DFT results

- rhombohedral Al2O3 (aluminium oxide) (R3m): PET-MAD-S 1.6 (machine-learned potential) total energy with respect to the C2/m structure 84.51 meV per atom
- trigonal ZnAl2 (P-3m1), (0001) plane strained biaxially by -3%: WC mean density of states in a window of roughly ±0.2 eV centred on E_F 0.358 states/eV per atom, average band velocity magnitude at E_F 12.45 10⁵ m/s